Relaxed structures from a DFT study of Mg on Si's site at the C core of the basal 30° Shockley partial in SiC (P63mc)

They can include metastable forms and reference structures, such as a clean host or a free molecule. Learned potentials proposed many of the starting structures, and made any amorphous part.

The defect in the dipole's cell (C448MgSi447), relaxed in r2SCAN:
896
Lattice="19.1785 -20.1684 -0.681 18.2296 20.1684 0.7312 0 0 12.3107" pbc="T T T"
Si 11.851 0.219 0.04
Si 20.82 -2.2 0.128
C 15.391 -0.34 0.071
C 17.268 -17.957 0.193
Si 20.831 -17.33 0.197
C 20.884 -15.44 0.25
C 20.9 -5.354 0.24
Si 19.109 -4.731 0.228
C 19.056 -2.836 0.154
C 24.434 -2.799 0.182
Si 15.494 -2.229 0.195
Si 26.21 -2.136 0.194
C 15.551 -15.435 0.287
Si 19.111 -14.808 0.261
C 19.14 -12.914 0.292
C 24.499 -12.923 0.313
Si 15.585 -12.291 0.327
Si 20.924 -12.288 0.292
C 15.594 -10.408 0.328
C 20.932 -10.397 0.302
Si 17.371 -9.776 0.303
Si 22.714 -9.761 0.322
C 17.367 -7.885 0.286
C 22.707 -7.86 0.316
Si 15.588 -7.27 0.302
Si 20.92 -7.244 0.283
C 15.572 -5.389 0.276
Si 13.792 -4.779 0.329
Si 24.475 -4.695 0.276
C 13.759 -2.904 0.305
C 13.805 -12.906 0.367
C 10.256 -10.394 0.433
C 26.287 -10.4 0.381
Si 12.037 -9.78 0.381
Si 28.07 -9.765 0.446
C 12.034 -7.9 0.364
Si 10.253 -7.297 0.432
Si 26.285 -7.209 0.389
C 10.248 -5.428 0.446
C 26.282 -5.297 0.356
Si 10.25 -2.364 0.409
C 28.067 -7.853 0.474
Si 8.476 -4.796 0.516
Si 29.896 -4.698 0.542
C 31.674 -5.349 0.595
C 8.478 -2.918 0.565
C 29.941 -2.8 0.603
C 3.218 -2.844 0.675
Si 4.994 -2.22 0.666
Si 31.754 -2.191 0.69
Si 8.634 0.247 0.657
C 5.062 -0.325 0.766
C 31.88 -0.297 0.838
Si 3.316 0.315 0.787
Si 35.42 0.321 0.84
Si 30.143 0.344 0.91
C 3.42 2.206 0.876
Si 7.042 2.794 0.94
C 8.838 2.117 0.991
C 30.202 2.242 1.026
Si 33.738 2.845 0.962
C 7.085 4.69 0.994
Si 5.299 5.342 0.964
Si 7.11 7.864 1.037
Si 28.48 2.971 1.142
Si 10.694 5.297 1.11
Si 32.016 5.373 1.071
C 10.688 7.213 1.116
C 12.491 4.674 1.235
C 28.49 4.827 1.164
Si 26.709 5.419 1.24
C 26.707 7.296 1.233
Si 12.471 7.853 1.194
Si 28.487 7.902 1.175
C 12.463 9.755 1.209
Si 24.926 10.397 1.233
C 24.929 12.279 1.233
Si 12.473 12.924 1.245
C 24.998 2.253 1.313
Si 12.514 2.771 1.318
C 17.863 4.724 1.346
C 23.182 4.753 1.318
Si 16.073 5.344 1.309
Si 21.403 5.372 1.336
C 16.051 7.242 1.271
C 21.383 7.264 1.305
Si 17.826 7.874 1.296
Si 23.153 7.896 1.284
C 17.817 9.764 1.289
C 23.149 9.776 1.268
Si 14.248 10.39 1.256
Si 19.596 10.398 1.292
C 14.253 12.291 1.28
C 19.604 12.292 1.303
Si 17.828 12.915 1.309
Si 23.159 12.908 1.277
C 17.854 14.805 1.342
C 23.174 14.791 1.312
Si 16.082 15.438 1.34
Si 21.41 15.431 1.345
Si 25.074 0.353 1.433
C 14.332 2.18 1.401
C 19.704 2.215 1.418
Si 17.913 2.834 1.411
Si 23.223 2.865 1.367
C 16.133 17.334 1.402
Si 17.922 17.964 1.421
C 23.345 -0.297 1.52
Si 19.808 0.32 1.525
C 18.002 19.86 1.5
C 18.061 -0.324 1.561
Si 14.446 0.287 1.581
C 19.928 -17.958 1.722
Si 18.164 -17.328 1.741
C 16.403 -2.853 1.732
C 21.733 -2.823 1.69
Si 18.155 -2.212 1.681
Si 23.503 -2.181 1.685
C 12.656 -0.368 1.695
C 18.213 -15.44 1.794
Si 16.445 -14.806 1.825
Si 21.789 -14.813 1.798
C 21.817 -12.914 1.828
Si 18.251 -12.291 1.836
Si 23.604 -12.291 1.849
C 18.261 -10.404 1.841
Si 20.039 -9.768 1.838
C 20.033 -7.873 1.824
Si 18.251 -7.256 1.817
C 18.231 -5.369 1.78
C 23.584 -5.333 1.817
Si 16.447 -4.745 1.794
Si 21.785 -4.718 1.773
C 27.208 -2.72 1.814
Si 12.836 -2.251 1.82
C 16.47 -12.915 1.857
Si 12.923 -12.278 1.917
C 12.928 -10.402 1.912
C 23.609 -10.394 1.867
Si 14.704 -9.777 1.87
Si 25.393 -9.757 1.91
C 14.698 -7.889 1.851
C 25.388 -7.845 1.917
Si 12.916 -7.279 1.893
Si 23.599 -7.229 1.859
C 12.898 -5.398 1.882
Si 27.192 -4.653 1.901
Si 9.363 -9.779 1.983
C 9.361 -7.905 1.976
Si 7.589 -7.281 2.035
Si 28.966 -7.221 2.03
C 28.977 -5.316 2.049
Si 11.12 -4.779 1.969
C 11.078 -2.862 1.996
C 7.596 -5.405 2.064
Si 5.837 -4.751 2.118
Si 7.658 -2.262 2.145
Si 29.053 -2.159 2.143
Si 32.582 -4.722 2.159
C 5.871 -2.857 2.18
C 32.633 -2.824 2.228
Si 2.346 -2.208 2.225
C 7.799 -0.369 2.235
Si 34.432 -2.201 2.268
C 2.415 -0.312 2.303
Si 0.664 0.32 2.322
Si 6.01 0.291 2.298
Si 27.636 0.55 2.346
C 34.521 -0.306 2.368
Si 32.762 0.329 2.403
C 6.117 2.179 2.447
Si 4.338 2.824 2.432
C 29.275 -0.293 2.455
C 32.844 2.219 2.497
C 4.39 4.716 2.487
Si 9.776 2.73 2.613
Si 31.092 2.861 2.567
C 9.788 4.649 2.617
C 31.124 4.749 2.616
Si 7.998 5.314 2.555
C 8.006 7.226 2.581
Si 9.791 7.853 2.645
C 27.62 2.369 2.704
Si 29.369 5.417 2.695
C 13.373 7.23 2.745
C 29.376 7.294 2.706
C 9.786 9.758 2.674
Si 11.569 10.395 2.738
Si 25.851 2.918 2.823
C 15.189 4.711 2.849
C 25.826 4.791 2.797
Si 13.392 5.327 2.775
Si 24.053 5.396 2.842
C 18.72 7.255 2.842
C 24.042 7.281 2.82
Si 15.153 7.865 2.798
Si 20.492 7.884 2.842
Si 25.816 7.902 2.779
C 15.143 9.759 2.8
C 20.486 9.77 2.829
C 25.814 9.775 2.764
Si 16.925 10.394 2.825
Si 22.262 10.402 2.812
C 11.569 12.303 2.768
C 16.932 12.291 2.842
C 22.268 12.291 2.818
Si 15.153 12.916 2.829
Si 20.496 12.915 2.843
C 11.602 2.132 2.869
C 22.357 2.23 2.924
Si 15.237 2.821 2.927
Si 20.576 2.848 2.943
C 20.527 4.736 2.886
Si 18.744 5.36 2.878
C 15.179 14.808 2.862
C 20.517 14.802 2.877
Si 18.749 15.436 2.892
C 26.055 -0.246 2.987
Si 22.449 0.336 3.039
C 17.037 2.204 2.96
C 18.795 17.33 2.951
C 15.41 -0.34 3.111
C 20.705 -0.312 3.082
Si 17.155 0.308 3.073
C 19.057 -2.836 3.234
Si 20.819 -2.199 3.208
C 17.268 -17.957 3.271
Si 20.832 -17.331 3.273
C 20.885 -15.441 3.327
Si 19.111 -14.809 3.338
C 15.568 -5.383 3.349
C 20.9 -5.354 3.32
Si 19.109 -4.731 3.306
C 13.752 -2.877 3.343
C 24.45 -2.786 3.258
Si 15.499 -2.228 3.255
Si 26.238 -2.117 3.278
Si 11.788 0.252 3.275
C 15.552 -15.435 3.364
C 13.806 -12.906 3.445
C 19.14 -12.914 3.369
C 24.497 -12.92 3.39
Si 15.585 -12.291 3.403
Si 20.924 -12.289 3.369
C 15.594 -10.407 3.403
C 20.932 -10.398 3.38
Si 17.37 -9.775 3.381
Si 22.714 -9.762 3.4
C 12.033 -7.9 3.443
C 17.365 -7.883 3.362
C 22.707 -7.861 3.393
Si 15.586 -7.266 3.379
Si 20.92 -7.244 3.361
C 26.284 -5.297 3.432
Si 13.789 -4.767 3.393
Si 24.481 -4.688 3.353
C 10.256 -10.392 3.513
C 26.287 -10.399 3.458
Si 12.037 -9.78 3.458
Si 28.07 -9.764 3.523
Si 10.253 -7.293 3.5
Si 26.286 -7.209 3.466
C 10.249 -5.423 3.515
C 28.067 -7.852 3.55
Si 8.478 -4.793 3.602
Si 29.895 -4.699 3.624
Si 10.233 -2.322 3.626
C 31.673 -5.349 3.673
C 8.476 -2.919 3.669
C 3.22 -2.843 3.747
C 29.937 -2.802 3.693
Si 4.998 -2.22 3.736
Si 31.749 -2.187 3.775
C 5.075 -0.325 3.811
Si 3.324 0.314 3.845
C 31.86 -0.293 3.934
Si 8.588 0.265 3.861
Si 35.422 0.321 3.919
Si 30.102 0.352 4.005
C 3.423 2.204 3.951
Si 7.031 2.808 4.022
Si 33.738 2.845 4.04
Si 5.296 5.347 4.042
C 8.807 2.142 4.081
C 30.204 2.24 4.11
C 7.079 4.7 4.072
Si 32.017 5.373 4.148
Si 7.109 7.865 4.114
C 10.217 -0.504 4.16
Si 28.474 2.927 4.228
C 28.485 4.802 4.245
Si 10.698 5.303 4.184
C 10.689 7.217 4.192
C 12.503 4.695 4.305
Si 26.711 5.414 4.319
C 16.052 7.246 4.349
C 26.708 7.294 4.311
Si 12.473 7.858 4.269
Si 28.486 7.904 4.254
C 12.464 9.758 4.285
C 23.149 9.776 4.346
Si 14.249 10.391 4.333
Si 24.926 10.399 4.311
C 24.929 12.281 4.311
Si 12.473 12.924 4.322
C 24.998 2.262 4.387
Si 12.54 2.803 4.391
Si 23.223 2.866 4.442
C 17.864 4.726 4.423
C 23.181 4.754 4.396
Si 16.076 5.349 4.388
Si 21.403 5.373 4.414
C 21.383 7.265 4.383
Si 17.827 7.876 4.374
Si 23.152 7.896 4.361
C 17.818 9.765 4.367
Si 19.596 10.399 4.37
C 14.254 12.292 4.357
C 19.604 12.293 4.381
Si 17.828 12.915 4.387
Si 23.159 12.909 4.354
C 17.854 14.805 4.421
C 23.175 14.792 4.386
Si 16.082 15.438 4.418
Si 21.41 15.432 4.42
Si 25.114 0.37 4.495
C 14.36 2.193 4.472
C 19.706 2.216 4.497
Si 17.917 2.836 4.49
C 16.134 17.334 4.48
Si 17.923 17.964 4.5
C 18.057 -0.322 4.636
C 23.364 -0.288 4.582
Si 14.549 0.299 4.637
Si 19.807 0.32 4.602
C 18.002 19.859 4.58
C 12.858 -0.37 4.707
C 19.932 -17.96 4.8
Si 18.166 -17.33 4.818
Si 21.787 -4.716 4.849
C 16.394 -2.847 4.806
C 21.737 -2.819 4.766
Si 18.152 -2.21 4.757
Si 23.508 -2.173 4.758
C 18.214 -15.44 4.872
Si 16.445 -14.806 4.903
Si 21.786 -14.809 4.875
C 16.47 -12.914 4.935
C 21.815 -12.912 4.906
Si 18.251 -12.291 4.913
Si 23.604 -12.29 4.927
C 18.26 -10.403 4.919
C 23.609 -10.393 4.945
Si 14.708 -9.78 4.948
Si 20.039 -9.768 4.916
C 14.707 -7.897 4.928
C 20.032 -7.872 4.902
Si 18.249 -7.254 4.895
Si 23.599 -7.228 4.935
C 18.227 -5.366 4.858
C 23.585 -5.333 4.891
Si 16.443 -4.741 4.871
C 27.199 -2.73 4.895
Si 12.883 -2.261 4.885
Si 12.924 -12.277 4.994
C 12.929 -10.399 4.989
Si 25.393 -9.755 4.987
C 25.389 -7.844 4.994
Si 12.931 -7.291 4.968
C 12.93 -5.423 4.954
Si 11.158 -4.836 5.037
Si 27.19 -4.656 4.98
Si 9.365 -9.772 5.061
C 9.365 -7.891 5.055
Si 7.589 -7.278 5.113
Si 28.966 -7.223 5.108
C 7.592 -5.404 5.143
C 28.974 -5.32 5.128
C 11.174 -3.005 5.051
Si 5.831 -4.755 5.196
Si 32.584 -4.723 5.236
Si 7.606 -2.247 5.221
Si 29.023 -2.147 5.222
C 5.847 -2.867 5.258
C 32.638 -2.827 5.303
Si 2.355 -2.208 5.303
Si 34.434 -2.201 5.345
C 7.616 -0.353 5.321
C 2.438 -0.312 5.381
C 34.527 -0.306 5.443
Si 0.674 0.318 5.399
Si 5.929 0.308 5.382
C 29.162 -0.262 5.516
Si 32.774 0.331 5.472
C 6.096 2.194 5.525
Si 4.329 2.835 5.511
C 32.848 2.22 5.574
Si 31.096 2.863 5.641
C 4.384 4.724 5.564
Si 7.999 5.318 5.631
Si 9.798 2.75 5.672
C 9.794 4.662 5.691
C 31.126 4.751 5.693
C 8.006 7.229 5.659
Si 9.791 7.856 5.722
C 27.59 2.373 5.778
Si 29.371 5.419 5.765
C 13.375 7.242 5.821
C 29.377 7.295 5.781
C 9.786 9.761 5.751
C 25.816 9.779 5.841
Si 11.569 10.395 5.816
C 11.57 12.303 5.846
C 10.253 -0.5 5.911
C 11.641 2.167 5.912
Si 25.836 2.928 5.898
C 15.191 4.719 5.928
C 25.821 4.798 5.877
Si 13.396 5.343 5.853
Si 24.05 5.4 5.92
C 18.72 7.255 5.92
C 24.041 7.284 5.898
Si 15.155 7.869 5.877
Si 20.493 7.884 5.92
Si 25.817 7.903 5.856
C 15.145 9.762 5.878
C 20.486 9.771 5.907
Si 16.926 10.395 5.903
Si 22.262 10.403 5.89
C 16.933 12.292 5.92
C 22.269 12.293 5.896
Si 15.154 12.915 5.907
Si 20.496 12.916 5.921
C 15.18 14.807 5.94
C 25.948 -0.284 6.044
C 17.041 2.209 6.041
C 22.36 2.23 6.003
Si 15.239 2.83 6.008
Si 20.578 2.847 6.022
C 20.527 4.736 5.964
Si 18.744 5.36 5.957
C 20.519 14.803 5.955
Si 18.751 15.437 5.97
C 18.8 17.332 6.029
Si 22.459 0.336 6.109
Si 27.59 0.554 6.14
C 15.439 -0.33 6.2
C 20.71 -0.311 6.159
Si 11.888 0.287 6.152
Si 17.172 0.315 6.163
C 17.268 -17.957 6.349
C 19.057 -2.834 6.31
C 24.433 -2.799 6.337
Si 15.507 -2.218 6.342
Si 20.821 -2.198 6.284
Si 26.209 -2.136 6.35
Si 20.833 -17.331 6.353
C 15.551 -15.435 6.442
C 20.885 -15.441 6.405
Si 19.111 -14.809 6.416
C 19.14 -12.914 6.447
Si 20.924 -12.289 6.447
C 17.364 -7.882 6.441
Si 20.92 -7.244 6.438
C 15.568 -5.38 6.429
C 20.9 -5.353 6.396
Si 19.109 -4.729 6.383
Si 24.475 -4.695 6.431
C 13.759 -2.871 6.428
C 13.805 -12.905 6.522
C 24.498 -12.921 6.467
Si 15.585 -12.29 6.482
Si 26.286 -12.299 6.51
C 15.593 -10.406 6.483
C 20.932 -10.397 6.458
C 26.286 -10.396 6.535
Si 12.037 -9.776 6.537
Si 17.37 -9.774 6.459
Si 22.714 -9.76 6.477
C 12.034 -7.894 6.52
C 22.707 -7.859 6.471
Si 15.585 -7.265 6.457
Si 26.285 -7.209 6.544
C 26.282 -5.297 6.512
Si 13.79 -4.763 6.473
Si 10.258 -2.299 6.516
C 10.257 -10.392 6.589
Si 28.07 -9.764 6.601
C 28.067 -7.852 6.629
Si 10.255 -7.283 6.586
C 10.254 -5.405 6.598
Si 8.483 -4.779 6.668
Si 29.896 -4.698 6.697
C 8.496 -2.899 6.713
C 31.674 -5.349 6.751
C 3.224 -2.842 6.831
C 29.941 -2.8 6.758
Si 5.003 -2.219 6.821
Si 31.754 -2.191 6.845
Si 8.676 0.265 6.761
C 5.08 -0.324 6.921
Si 3.327 0.315 6.942
C 31.88 -0.297 6.993
Si 35.42 0.321 6.996
C 3.424 2.205 7.032
Si 30.142 0.344 7.066
C 8.838 2.134 7.132
Si 7.045 2.799 7.088
Si 33.738 2.845 7.118
C 7.083 4.695 7.147
Si 5.298 5.344 7.117
C 30.202 2.242 7.181
Si 32.016 5.373 7.226
Si 28.479 2.971 7.297
C 28.49 4.827 7.319
Si 10.694 5.313 7.265
C 10.687 7.225 7.27
Si 12.472 7.858 7.349
Si 28.487 7.903 7.331
C 12.502 4.718 7.374
Si 26.709 5.42 7.396
C 16.05 7.247 7.429
C 26.708 7.297 7.389
Si 23.153 7.896 7.439
C 12.465 9.758 7.364
C 17.818 9.766 7.444
C 23.149 9.777 7.424
Si 14.249 10.391 7.412
Si 19.596 10.399 7.448
Si 24.926 10.399 7.389
C 14.254 12.292 7.435
C 24.929 12.281 7.389
Si 12.473 12.924 7.4
Si 23.159 12.91 7.433
C 14.345 2.204 7.548
C 24.998 2.253 7.469
Si 12.519 2.824 7.464
Si 23.222 2.865 7.523
C 17.863 4.726 7.504
C 23.181 4.753 7.474
Si 16.074 5.349 7.469
Si 21.402 5.372 7.493
C 21.383 7.265 7.461
Si 17.826 7.876 7.453
C 19.604 12.293 7.458
Si 17.828 12.915 7.465
C 17.854 14.805 7.498
C 23.176 14.794 7.468
Si 16.082 15.439 7.495
Si 21.412 15.432 7.5
C 12.814 -0.387 7.63
Si 25.073 0.353 7.589
C 19.706 2.216 7.576
Si 17.916 2.837 7.571
C 16.133 17.334 7.558
Si 17.922 17.964 7.577
C 18.063 -0.321 7.722
C 23.343 -0.297 7.677
Si 14.506 0.312 7.703
Si 19.809 0.321 7.684
C 18.002 19.859 7.656
C 21.732 -2.822 7.847
Si 18.155 -2.21 7.837
Si 23.503 -2.18 7.841
C 19.929 -17.958 7.878
Si 18.165 -17.329 7.896
C 18.214 -15.44 7.95
C 18.23 -5.367 7.935
Si 16.447 -4.742 7.95
Si 21.784 -4.717 7.928
C 16.4 -2.849 7.885
Si 16.445 -14.806 7.98
Si 21.79 -14.813 7.953
C 16.471 -12.914 8.012
C 21.817 -12.914 7.984
Si 18.251 -12.291 7.991
Si 23.604 -12.29 8.004
C 18.261 -10.403 7.996
C 23.609 -10.393 8.022
Si 14.703 -9.774 8.025
Si 20.039 -9.768 7.993
C 14.696 -7.883 8.006
C 20.033 -7.872 7.979
Si 12.914 -7.268 8.045
Si 18.25 -7.254 7.972
Si 23.598 -7.228 8.014
C 12.897 -5.379 8.031
C 23.583 -5.333 7.972
C 27.208 -2.72 7.969
Si 12.856 -2.227 7.972
Si 12.924 -12.277 8.072
C 12.928 -10.4 8.066
Si 9.364 -9.776 8.136
Si 25.393 -9.756 8.066
C 9.363 -7.899 8.128
C 25.388 -7.845 8.073
Si 11.121 -4.749 8.122
Si 27.192 -4.653 8.057
C 11.078 -2.792 8.146
Si 7.59 -7.276 8.188
Si 28.966 -7.221 8.186
C 7.601 -5.398 8.215
C 28.977 -5.316 8.204
Si 5.842 -4.747 8.273
Si 32.582 -4.722 8.314
C 5.886 -2.85 8.335
Si 7.679 -2.252 8.296
Si 29.053 -2.159 8.298
C 32.633 -2.824 8.383
Si 2.349 -2.207 8.379
Si 34.432 -2.201 8.423
C 7.856 -0.358 8.385
Si 6.032 0.294 8.449
C 2.419 -0.312 8.456
C 34.52 -0.306 8.523
Si 0.666 0.32 8.476
Si 27.636 0.55 8.501
C 29.274 -0.293 8.61
Si 32.762 0.329 8.558
C 6.126 2.181 8.601
Si 4.341 2.824 8.586
C 4.391 4.717 8.642
C 32.844 2.219 8.652
Si 9.773 2.768 8.743
Si 31.092 2.861 8.722
Si 7.988 5.331 8.708
C 7.999 7.238 8.736
C 9.766 4.684 8.767
C 31.124 4.749 8.771
Si 9.789 7.856 8.802
C 9.786 9.761 8.83
C 11.569 2.298 8.95
C 27.619 2.369 8.86
Si 13.389 5.331 8.935
Si 29.369 5.417 8.851
C 13.373 7.235 8.905
C 29.376 7.295 8.861
Si 25.817 7.903 8.934
C 25.815 9.777 8.919
Si 11.569 10.395 8.895
C 11.57 12.303 8.924
Si 25.851 2.918 8.978
C 15.186 4.712 9.008
C 20.526 4.736 9.043
C 25.827 4.791 8.952
Si 18.743 5.36 9.036
Si 24.053 5.397 8.998
C 18.72 7.255 8.999
C 24.042 7.282 8.975
Si 15.152 7.866 8.957
Si 20.492 7.884 8.998
C 15.144 9.76 8.956
C 20.486 9.771 8.985
Si 16.925 10.394 8.981
Si 22.261 10.403 8.968
C 16.932 12.292 8.998
C 22.268 12.291 8.973
Si 15.153 12.916 8.985
Si 20.495 12.915 8.999
C 15.179 14.808 9.018
C 20.518 14.803 9.032
Si 18.75 15.436 9.047
C 26.055 -0.246 9.142
C 17.033 2.204 9.118
C 22.356 2.23 9.081
Si 15.23 2.819 9.087
Si 20.575 2.847 9.101
C 18.797 17.331 9.106
C 20.701 -0.312 9.242
Si 17.146 0.308 9.238
Si 22.447 0.335 9.197
C 15.4 -0.339 9.27
Mg 11.684 0.228 9.348
C 17.269 -17.957 9.425
Si 20.833 -17.331 9.428
C 19.054 -2.835 9.391
C 24.45 -2.786 9.414
Si 15.495 -2.226 9.412
Si 20.817 -2.199 9.365
Si 26.237 -2.117 9.433
C 15.552 -15.435 9.519
C 20.886 -15.441 9.482
Si 19.111 -14.809 9.493
C 19.14 -12.914 9.524
C 24.496 -12.918 9.546
Si 20.924 -12.289 9.524
C 20.932 -10.398 9.535
Si 17.371 -9.774 9.535
C 17.365 -7.883 9.517
C 22.707 -7.861 9.549
Si 15.586 -7.266 9.535
Si 20.92 -7.244 9.516
C 15.569 -5.383 9.504
C 20.899 -5.354 9.475
Si 13.79 -4.766 9.548
Si 19.108 -4.73 9.462
Si 24.481 -4.688 9.508
C 13.751 -2.88 9.498
C 13.806 -12.905 9.599
Si 15.585 -12.29 9.558
Si 26.285 -12.3 9.59
C 15.594 -10.407 9.557
C 26.286 -10.397 9.615
Si 12.037 -9.778 9.612
Si 22.714 -9.761 9.555
C 12.035 -7.896 9.596
Si 26.286 -7.209 9.621
C 26.284 -5.297 9.588
C 10.257 -10.391 9.666
Si 28.07 -9.764 9.679
C 28.067 -7.852 9.706
Si 10.255 -7.29 9.651
C 10.252 -5.416 9.665
C 31.673 -5.349 9.829
Si 8.479 -4.796 9.759
Si 29.895 -4.699 9.78
C 8.476 -2.917 9.83
C 29.937 -2.802 9.848
Si 10.248 -2.349 9.83
C 3.223 -2.842 9.901
Si 5.002 -2.218 9.889
Si 31.749 -2.187 9.93
C 5.082 -0.322 9.96
Si 3.326 0.315 9.996
Si 8.566 0.302 10.047
C 31.86 -0.293 10.089
Si 35.422 0.321 10.073
C 3.425 2.205 10.105
Si 30.102 0.352 10.161
C 8.814 2.162 10.231
Si 7.029 2.817 10.177
Si 33.738 2.845 10.195
C 7.076 4.706 10.227
Si 5.294 5.349 10.198
C 30.204 2.24 10.265
Si 10.692 5.302 10.338
Si 32.017 5.373 10.303
C 10.687 7.217 10.349
Si 28.474 2.927 10.384
C 28.485 4.802 10.4
Si 12.47 7.854 10.429
Si 28.486 7.905 10.409
C 12.464 9.755 10.443
C 24.998 2.262 10.542
Si 12.509 2.776 10.523
C 12.494 4.687 10.465
Si 16.071 5.345 10.547
Si 26.711 5.415 10.474
C 16.05 7.243 10.507
C 21.383 7.265 10.538
C 26.709 7.294 10.466
Si 17.826 7.874 10.531
Si 23.153 7.896 10.516
C 17.817 9.765 10.522
C 23.149 9.777 10.501
Si 14.248 10.39 10.489
Si 19.596 10.398 10.525
Si 24.926 10.399 10.465
C 14.253 12.292 10.513
C 19.604 12.292 10.536
C 24.93 12.282 10.464
Si 12.473 12.924 10.478
Si 17.828 12.915 10.543
Si 23.159 12.91 10.508
C 23.176 14.794 10.539
C 10.049 -0.621 10.614
Si 25.114 0.37 10.65
C 14.331 2.17 10.621
Si 17.91 2.833 10.649
Si 23.223 2.866 10.598
C 17.861 4.723 10.581
C 23.181 4.754 10.551
Si 21.403 5.373 10.569
C 17.854 14.805 10.576
Si 16.082 15.438 10.573
Si 21.411 15.433 10.575
C 16.134 17.334 10.635
C 23.365 -0.288 10.737
C 19.701 2.214 10.654
Si 17.923 17.964 10.654
C 18.002 19.859 10.733
C 18.042 -0.323 10.801
Si 14.483 0.266 10.792
Si 19.796 0.319 10.762
C 21.737 -2.82 10.921
Si 18.145 -2.212 10.916
Si 23.508 -2.173 10.913
C 19.932 -17.959 10.955
Si 18.165 -17.33 10.973
C 18.214 -15.44 11.027
Si 21.785 -14.808 11.032
C 18.226 -5.367 11.013
C 23.585 -5.333 11.047
Si 16.441 -4.743 11.029
Si 21.786 -4.716 11.005
C 16.387 -2.849 10.966
C 12.844 -0.479 10.993
Si 16.445 -14.807 11.058
C 16.47 -12.914 11.089
C 21.815 -12.911 11.062
Si 12.924 -12.277 11.149
Si 18.251 -12.291 11.068
Si 23.603 -12.29 11.084
C 12.929 -10.4 11.143
C 18.26 -10.404 11.073
C 23.609 -10.393 11.101
Si 14.709 -9.782 11.103
Si 20.039 -9.768 11.071
Si 25.393 -9.756 11.144
C 14.71 -7.901 11.083
C 20.032 -7.873 11.057
Si 12.935 -7.296 11.124
Si 18.249 -7.255 11.05
Si 23.599 -7.228 11.09
C 12.935 -5.432 11.111
Si 27.19 -4.656 11.135
C 27.199 -2.73 11.05
Si 12.887 -2.301 11.074
Si 9.366 -9.774 11.214
C 9.366 -7.893 11.206
C 25.389 -7.844 11.15
Si 11.16 -4.862 11.202
C 11.177 -3.043 11.237
Si 7.588 -7.282 11.267
Si 28.965 -7.223 11.264
C 7.59 -5.409 11.296
C 28.974 -5.32 11.283
Si 5.829 -4.756 11.351
Si 32.584 -4.723 11.391
C 5.843 -2.868 11.415
Si 7.6 -2.249 11.383
Si 29.023 -2.147 11.377
C 32.638 -2.827 11.459
Si 2.354 -2.208 11.456
Si 34.434 -2.201 11.5
C 2.436 -0.312 11.532
C 7.589 -0.346 11.499
Si 5.907 0.314 11.543
C 34.527 -0.306 11.598
Si 0.673 0.318 11.553
Si 32.774 0.331 11.627
C 29.163 -0.262 11.671
C 6.095 2.198 11.681
C 32.848 2.22 11.729
Si 4.327 2.838 11.667
C 4.383 4.726 11.721
Si 9.794 2.74 11.837
Si 31.096 2.863 11.796
C 9.792 4.653 11.849
C 31.126 4.751 11.848
Si 7.999 5.315 11.788
C 8.005 7.226 11.814
C 27.591 2.373 11.933
Si 29.371 5.419 11.92
C 29.377 7.295 11.936
Si 9.791 7.852 11.879
C 9.786 9.758 11.908
C 25.821 4.798 12.032
Si 13.387 5.319 12.014
C 13.371 7.227 11.983
Si 15.151 7.863 12.034
Si 25.817 7.903 12.011
C 15.142 9.758 12.034
C 25.816 9.778 11.996
Si 11.569 10.394 11.972
Si 22.262 10.403 12.045
C 11.569 12.302 12.002
C 11.62 2.122 12.073
Si 25.837 2.929 12.053
C 15.182 4.703 12.084
C 20.527 4.735 12.119
Si 18.744 5.359 12.112
Si 24.05 5.4 12.075
C 18.721 7.254 12.075
C 24.041 7.284 12.053
Si 20.493 7.884 12.075
C 20.486 9.771 12.062
Si 16.924 10.393 12.059
C 16.932 12.29 12.075
C 22.269 12.292 12.05
Si 15.153 12.915 12.062
Si 20.496 12.915 12.076
C 15.18 14.807 12.095
C 20.519 14.803 12.109
Si 18.751 15.437 12.125
C 10.186 -0.565 12.17
C 25.949 -0.284 12.199
C 17.026 2.202 12.197
C 22.359 2.23 12.157
Si 15.219 2.808 12.159
Si 20.577 2.846 12.177
C 18.799 17.332 12.183
C 20.709 -0.312 12.313
Si 17.139 0.306 12.327
Si 22.458 0.335 12.263
Si 27.591 0.554 12.295
